Simulation summary

MgMnO2 (space group R-3m)
functional: GGA-PBEsol
remark: not the ground state
volume per atom: 10.1 Å³ per atom

Pb4Sn2Se4TeS (space group Amm2, No. 38)
functional: GGA-PBEsol
volume per atom: 28.3 Å³ per atom